transition-state theory on r2SCAN+rVV10 (no better than guessing on published processes) predicts that the initial uptake of tricarbonyl(trimethylenemethane)ruthenium after the inhibitor hexafluoroacetylacetone (enol) (100 Pa; a layer with a one-molecule gap in each cell wherever it stays) on bare TiN(100) versus amorphous SiO2 with 4.1 OH per nm² (precursor at 10 Pa) (remark: this method missed its lab check on sticking probabilities; first steps on ideal surfaces, not a film's selectivity; one patch of a glass that a learned potential made; the limits are for a further step that takes 1 s or no time; the reference surface relaxed to a lower form; the slab has a lower form; this approach missed its lab check on selectivity; uptake on TiN(100) is rough) has a lower limit of log10 of the uptake rate on TiN(100) over that on SiO2 (150 °C) of -13.5, a lower limit of log10 of the uptake rate on TiN(100) over that on SiO2 (250 °C) of -13.2, a lower limit of log10 of the uptake rate on TiN(100) over that on SiO2 (350 °C) of -13.0, a upper limit of log10 of the uptake rate on TiN(100) over that on SiO2 (150 °C) of -5.8, a upper limit of log10 of the uptake rate on TiN(100) over that on SiO2 (250 °C) of -3.4 and a upper limit of log10 of the uptake rate on TiN(100) over that on SiO2 (350 °C) of -0.9.
r2SCAN+rVV10 predicts that one Zn atom on free-standing graphene with a divacancy rebuilt as three pentagons and three heptagons (remark: this method missed its lab check) has a binding energy (at its deepest site, against the free atom, positive if bound) of 0.15 eV, an energy relative to the free atom (at the transition state for passing through) of 4.51 eV, an energy relative to bulk Zn (at its deepest site) of 1.53 eV, an energy relative to bulk Zn (at the transition state for passing through) of 6.20 eV, an energy relative to an adatom on the pristine sheet (at its deepest site) of -0.01 eV and an energy relative to an adatom on the pristine sheet (at the transition state for passing through) of 4.66 eV.
r2SCAN + spin-orbit coupling + Boltzmann transport with a constant mean free path gives ScIrGe (Pnma) (r2SCAN structure, axes b < a < c) (remark: the same calculation in r2SCAN missed its lab check; the mean Hall coefficient's sign depends on the scattering that is assumed) an ordinary weak-field Hall coefficient at 295 K (negative if electron-like) (field along a) of 19.0 ×10⁻¹⁰ m³/C, an ordinary weak-field Hall coefficient at 295 K (negative if electron-like) (field along b) of -1.09 ×10⁻¹⁰ m³/C, an ordinary weak-field Hall coefficient at 295 K (negative if electron-like) (field along c) of -26.9 ×10⁻¹⁰ m³/C and an ordinary weak-field Hall coefficient at 295 K (negative if electron-like) (averaged over directions) of -2.98 ×10⁻¹⁰ m³/C.
ωB97M-V//ωB97X-D3(BJ) gives the dissociation of gaseous Co(SiH3)(CO)4⁻ into Co(CO)4⁻ and SiH3 (remark: not checked against measurements; the double hybrid and the other functionals disagree) a dissociation energy at 0 K of 0.82 eV.
r2SCAN ΔSCF predicts that La on Al's site next to interstitial H in α-Al2O3 (R-3c) (charge -1, atom: Al with 6 O at 1.74 to 2.14 Å, 3.4 Å from the defect) (remark: such values missed their lab check, which had only other elements) has a core-level Al 2p binding-energy shift (relative to the perfect crystal) of -0.69 eV, an initial-state part of the Al 2p shift (relative to the perfect crystal) of -0.66 eV and a final-state (screening) part of the Al 2p shift (relative to the perfect crystal) of -0.03 eV.
r2SCAN+rVV10 gives monoclinic P21/c Hf0.5Zr0.5O2 co-doped with Y (12.5%) and Ta (12.5%) on the cation sublattice (stress-free, Hf12Zr12Y4Ta4O64 SQS supercell, one configuration) (remark: not checked against measurements) an energy relative to the polar Pca21 phase of -21.9 meV per formula unit.
r²SCAN gives B-site vanadium in BN (boron nitride) (#216) (ground-state structure at each charge state q) (remark: not checked against measurements) a relaxation volume (charge +1, Fermi level at the valence band top) of 10.4 Å³, a relaxation volume (charge +1, Fermi level at the conduction band bottom) of 10.9 Å³, a slope of the formation energy with tensile biaxial strain in the (001) plane (charge +1, Fermi level at the valence band top, minimum over orientations) of -419 meV/%, a slope of the formation energy with tensile biaxial strain in the (001) plane (charge +1, Fermi level at the valence band top, maximum over orientations) of -356 meV/%, a slope of the formation energy with tensile strain under uniaxial stress along [110] (charge +1, Fermi level at the valence band top, minimum over orientations) of -211 meV/% and a slope of the formation energy with tensile strain under uniaxial stress along [110] (charge +1, Fermi level at the valence band top, maximum over orientations) of -179 meV/%.
r2SCAN+rVV10 gives a free-standing (100) slab of polar orthorhombic (Pca21) HfO2 with 6 cation layers (polar axis: c, surface substitution: O by NH, 1 per face, cell area: 25 Å²) (remark: not checked against measurements) a mean cation Bader charge in cation layer 1 (counted from the surface, mean of both faces) of 2.54 e, a mean cation Bader charge in cation layer 2 (counted from the surface, mean of both faces) of 2.66 e and a mean cation Bader charge in cation layer 3 (counted from the surface, mean of both faces) of 2.66 e.
r2SCAN + Boltzmann transport predicts that bcc Mo(211) after random deposition of 8.2 H atoms/nm² and subsequent annealing (averaged over 2 configurations, surface cell area 146 Å²) (remark: this method missed its lab check) has a diffuseness 1 - p of electron scattering (share of drift momentum lost, 0 if specular) of 0.618, an added resistivity times thickness per surface of a thick film (averaged over current directions) of 7.09 μΩ cm nm, an added resistivity times thickness per surface of a thick film (current along [1-1-1]) of 5.92 μΩ cm nm and an added resistivity times thickness per surface of a thick film (current along [01-1]) of 8.26 μΩ cm nm.
PBEsol at r2SCAN's lattice predicts that the C self-interstitial neighboring the C self-interstitial (C_i–C_i) in C (carbon) (#227) (charge +1, C2h symmetry, local vibrational mode: the 3rd highest of 5 found about its light atoms, shared by the defect's C and C) (remark: the defect has a further local mode, which wasn't calculated) has a harmonic wavenumber of 1736 cm-1.
LC-ωPBE-D3(BJ)/SMD//B3LYP-D4 gives the Si-O hydrolysis step in acidic wet etching of SiO2 (modeled by the Si(OH)3-OSiH3 cluster) with aqueous H3O⁺ (1 further explicit water, etchant at 1 mol/L, associative path) (remark: this method missed its lab check; with so few waters the separated reactants lie too high, so the etchant seems too reactive) a Gibbs energy barrier at 25 °C (largest rise from the reactants or any minimum reached first) of 78.2 kJ/mol and a log10 of the Eyring rate per bond in s⁻¹ (25 °C, 1 mol/L of etchant) of -0.9.
harmonic transition-state theory on optB88-vdW//rev-vdW-DF2 gives the reaction Mo((CH3)3CNH)(NH3)* → Mo((CH3)3CNH)(NH2)* + H* on Mo/N-terminated β-Mo2N(001) (remark: the same calculation in rev-vdW-DF2 missed its lab check on barriers; the program warned about an electronic state) a log10 of the forward rate constant in s⁻¹ (200 °C) of 7.8, a log10 of the forward rate constant in s⁻¹ (300 °C) of 8.6, a log10 of the forward rate constant in s⁻¹ (400 °C) of 9.2 and a log10 of the backward rate constant in s⁻¹ (300 °C, per site at unit coverages) of -1.9.
transition-state theory on rev-vdW-DF2//r2SCAN+rVV10 gives the reaction O-H* + NiCp2 → O-Ni(C5H5)* + CpH (first ligand exchange) on α-cristobalite SiO2(101) with 4.9 single silanols per nm² (1.63 nm² cell) (remark: r2SCAN+rVV10 missed its lab check on barriers; its electronic state is in doubt; the products lie above the transition state) a log10 of the rate constant of crossing the barrier in s⁻¹ (from the adsorbed state, 100 °C) of 0.2, a log10 of the rate constant of crossing the barrier in s⁻¹ (from the adsorbed state, 200 °C) of 2.7, a log10 of the rate constant of crossing the barrier in s⁻¹ (from the adsorbed state, 300 °C) of 4.3 and a log10 of the rate constant of crossing the barrier in s⁻¹ (from the adsorbed state, 400 °C) of 5.5.
r2SCAN on r2SCAN+rVV10 geometries gives Sc(Zr) substitutional point defect at the 180° domain wall with (010) wall plane in FE orthorhombic Pca2_1 ZrO2 (tetragonal mode in phase across the wall, in-register polar layers, -1 charge state, defect position (0, 0, 0) in nonpolar parent cell units, one defect every 54 Å² of wall) (remark: not checked against measurements; the wall slides freely from some places; uncorrected for its images' field, which can attract the wall) a binding energy to the wall (positive if they attract) of 0.000 eV.
ωB97M-V//ωB97X-D3(BJ) predicts that gaseous SiF(OMe)2 (name: fluorodimethoxosilicon) (remark: not checked against measurements) has a vertical ionization energy of 8.31 eV, an adiabatic ionization energy of 6.76 eV, a vertical electron affinity of 0.89 eV, an adiabatic electron affinity of 1.83 eV and an anion vertical detachment energy of 2.63 eV.
r2SCAN+rVV10 + spin-orbit coupling predicts that Cl_S in free-standing monolayer Janus 2H-WSSe (remark: such values missed their lab check) has a transition level above valence band (+1/0) of 1.05 eV, a transition level below conduction band (+1/0) of 0.53 eV, a transition level relative to the vacuum level (+1/0) of -4.38 eV, a transition level above valence band (0/-1) of 1.82 eV, a transition level below conduction band (0/-1) of -0.25 eV and a transition level relative to the vacuum level (0/-1) of -3.60 eV.
LAK on r2SCAN geometries gives an O atom (bonded to 1 In and 2 Zn; 3.26 Å from the defect) at an O vacancy (charge +2; the missing O was bonded to 1 In and 3 Zn; nearest metals Zn at 2.0 Å, Zn at 2.0 Å, Zn at 2.3 Å, In at 2.7 Å and In at 3.3 Å) in a-InZnO (In:Zn = 2:1) (remark: such values missed their lab check; a learned potential made the glass) a quadrupole coupling C_Q of ¹⁷O of 3.79 MHz.
harmonic transition-state theory on RPBE//rev-vdW-DF2 gives dissociation of adsorbed CH2N into adsorbed CH2 and an adsorbed N atom on Si-terminated MnP-type RhSi(011) (axes b < a < c) a log10 of the forward rate constant in s⁻¹ (200 °C) of -11.4, a log10 of the forward rate constant in s⁻¹ (300 °C) of -7.3, a log10 of the forward rate constant in s⁻¹ (400 °C) of -4.5 and a log10 of the backward rate constant in s⁻¹ (300 °C, per site at unit coverages) of 3.5.
transition-state theory on r2SCAN+rVV10 predicts that the reaction N-AlMe(OiPr)* + NH2 → N-Al(OiPr)(CH2)* + NH3 (hydrogen abstraction by a radical; following N-H* + AlMe2(OiPr) → N-AlMe(OiPr)* + CH4; the grafted Al is bonded to one N and one NH2 of the surface) on AlN(10-10) with every surface Al capped by one NH2 and every surface N by one H (simulation cell of area 0.93 nm²) (remark: not checked against measurements) has a log10 of the rate constant of crossing the barrier in s⁻¹ (from the adsorbed state, 300 °C) of 10.9.
r2SCAN ΔSCF on r2SCAN+rVV10 geometries predicts that a Ta atom (bonded to 5 N, and to O of the surface) of intact adsorbed Ta(NMe2)5 on bare amorphous InGaZnO4 (coverage 0.86 per nm²) (remark: not checked against measurements; one small patch, and a learned potential made the glass; partly dissociated, with a bond stretched by over 18%; at best metastable, as a reacted form is lower; a bond of the surface opens; less sure for a transition metal in a compound) has a core-level Ta 4f7/2 binding-energy shift (relative to Ta bonded to 5 N in gaseous Ta(NMe2)5) of 1.29 eV, an initial-state part of the Ta 4f7/2 shift (relative to Ta bonded to 5 N in gaseous Ta(NMe2)5) of 2.08 eV and a final-state (screening) part of the Ta 4f7/2 shift (relative to Ta bonded to 5 N in gaseous Ta(NMe2)5) of -0.79 eV.
r2SCAN+rVV10//rev-vdW-DF2 gives SiCl3F* on mixed Ru/Si-terminated RuSi(110) (CsCl structure) (remark: the same calculation in rev-vdW-DF2 missed its lab check on binding energies) a harmonic free energy of adsorption at 10 Pa (200 °C) of 0.72 eV, a harmonic free energy of adsorption at 10 Pa (300 °C) of 0.96 eV and a harmonic free energy of adsorption at 10 Pa (400 °C) of 1.19 eV.
ωB97M-V//r2SCAN+rVV10 predicts that AlMe3 adsorbed on zinc-blende ZnS(110), with one H2S for each top Zn, a third of them split into SH and H (coverage 0.82 per nm², intact) (remark: not checked against measurements; counts from the monomer, though the vapour can be largely dimers) has an adsorption energy (negative if bound) of -1.01 eV.
PBEsol on r2SCAN+rVV10 geometries gives a free-standing (001) slab of polar orthorhombic (Pca21) Hf0.5Zr0.5O2 with 6 cation layers (P along c, Hf and Zr ordered on alternate planes, F⁻ adsorption on the positive side and F-for-O substitution on the negative side, 1 of each per 26 Å²) (remark: not checked against measurements) a surface energy (mean of both faces, relative to the crystal and free HF and H2O at 0 K) of 1.0 J/m², an energy relative to the bulk monoclinic (P21/c) phase and free HF and H2O at 0 K of 338.6 meV per cation, an energy of the crystal that it was cut from relative to the bulk monoclinic (P21/c) phase of 55.8 meV per cation and a vacuum level at the polarization's positive face minus that at its negative face of -0.88 eV.
r2SCAN with semicore states gives an O atom (bonded to 2 In, 1 Ga and 1 Zn at 1.93 to 2.32 Å) in amorphous In-Ga-Zn oxide (In:Ga:Zn = 1:2:1) (defect-free, quenched sample 3) (remark: such values missed their lab check; a learned potential made the glass) a quadrupole coupling C_Q of ¹⁷O of 3.08 MHz.